DFT results

According to r2SCAN+rVV10//rev-vdW-DF2, the surface reaction CHC(C)O_ads → CC(C)O_ads + H_ads on single-crystal Ru(10-15) (remark: not checked against measurements) has a ΔE_rxn (species adsorbed separately) of -0.03 eV.
At the RPBE//rev-vdW-DF2 level, the bond-breaking step N2H4* → NH2NH* + H* on fluorine-precovered molybdenum (110), 7.1 F nm⁻² (simulation cell of 1.12 nm² in the surface plane) (remark: not checked against measurements; the layer rearranges into a higher form than its reference, and a lower one may exist) shows a ΔE_rxn (species adsorbed separately) of -0.50 eV.
According to RPBE//rev-vdW-DF2, the reaction SiH3N(CH3)2* → N(CH3)2* + SiH3* on Si-terminated NbSi2(10-12) (remark: not checked against measurements) has a ΔE_rxn (species adsorbed separately) of -0.23 eV.
According to rev-vdW-DF2//r2SCAN+rVV10, the reaction F* + H* → HF(g) (recombinative desorption) at two neighbouring atoms of a step's edge (Si-F and Si-H) on otherwise H-covered 4H-SiC(000-1) with bilayer steps (2.62 nm² cell) (remark: not checked against measurements; a structure isn't fully relaxed; its electronic state is in doubt) has a reaction energy including product desorption of 4.47 eV.
According to optB88-vdW//r2SCAN+rVV10, the reaction O-[C4H12NSi]* + Ru(dmpd)2 → O-Ru(dmpd)* + [C4H12NSi]dmpd (Ru(dmpd)2 = bis(2,4-dimethylpentadienyl)ruthenium) at a full inhibitor layer of bis(dimethylamino)dimethylsilane (bound by SiMe2(NMe2)2 + H* → SiC4H12N* + C2H7N; 2.1 per nm²) on non-crystalline SiO2 with 4.1 surface OH groups per square nanometer (lateral cell area: 1.45 nm²) (remark: not checked against measurements; one patch of a glass that a learned potential made; the slab has a lower form) has an energy change of reaction from isolated reactants to adsorbed products of 1.50 eV and an energy of the separated products relative to the separated reactants of 2.41 eV.
According to rev-vdW-DF2, the surface reaction CH3CH2I_ads → CH2CH2I_ads + H_ads on single-crystal W(110) (remark: not checked against measurements) has a ΔE_rxn (species adsorbed separately) of -0.56 eV.
According to rev-vdW-DF2//r2SCAN+rVV10, the reaction Hf(NO3)4 → HfN4O12* (with its ring open) at a full inhibitor layer of acetylacetone (enol) (bound by Hacac → C5H7O2* + ½ H2; 2.7 per nm²), less one molecule per cell, on bare Cu(111) slab (lateral cell area: 1.48 nm²) (remark: not checked against measurements) has an energy change of reaction from isolated reactants to adsorbed products of -2.59 eV.
At the rev-vdW-DF2 level, the reaction IrO(hfac)* → IrO* + hfac* on Ir(111) (hfac: hexafluoroacetylacetonate) (remark: this method puts whole depositions too far uphill) shows a ΔE_rxn (species adsorbed separately) of -0.57 eV.
According to optB88-vdW//rev-vdW-DF2, the reaction Al(CH3CH(CH2)CH3)3* → Al(CH3CH(CH2)CH3)2* + CH3CH(CH2)CH3* on Al-terminated Al3Ti(110) (remark: this method puts whole depositions too far uphill) has a ΔE_rxn (species adsorbed separately) of -0.33 eV.
According to RPBE//rev-vdW-DF2, the surface reaction RhHF5_ads → RhF5_ads + H_ads on single-crystal Rh(111) (remark: this method puts whole depositions too far uphill) has a ΔE_rxn (species adsorbed separately) of -0.88 eV.
According to r2SCAN+rVV10//rev-vdW-DF2, the reaction H2* → 2 H* on Si-terminated C54-TiSi2(111) precovered with 8.8 Si per nm² (1.36 nm² cell) (remark: not checked against measurements) has a ΔE_rxn (species adsorbed separately) of -0.59 eV.
According to rev-vdW-DF2//r2SCAN+rVV10, the reaction MoCl5 → MoCl4* + Cl* at a full inhibitor layer of pyrrole (bound by pyrrole → C4H4N* + ½ H2; 3.9 per nm²), less one molecule per cell, on bare TiN(100) (1.78 nm² cell) (remark: not checked against measurements; the inhibitors move aside, over an unknown barrier) has an energy change of reaction from isolated reactants to adsorbed products of -2.73 eV.